Computed values

compound	system	functional	remark	result
amorphous SiOC (9 at.% C, no H, modeled as Si42C10O64)	one H2O molecule, at the saddle point of the hop through one cell's limiting aperture, a ring window of 7 Si and 7 O atoms, centered 2.28 Å from the closest atom of the undeformed glass, nearest contact H–O 1.88 Å	r²SCAN+rVV10	the glass is a bond-switching model; for the intact gas, which may also react with the glass	7th highest harmonic frequency from the guest-only partial Hessian 320 cm^-1; 8th highest harmonic frequency from the guest-only partial Hessian 240 cm^-1
hydrogenated amorphous silicon carbonitride (SiCN:H) with 39% H (modelled as Si36N22C28H54)	one Ar atom, at one cell's bottleneck, centred 2.02 Å from the nearest atom of the undisturbed glass, closest contact Ar to H 2.22 Å, at the transition state	r²SCAN+rVV10	the glass is a bond-switching model	harmonic wavenumber ν̃ of the highest-frequency guest mode in a rigid glass matrix 190 cm^-1; 2nd highest harmonic frequency of the guest (host atoms fixed) 140 cm^-1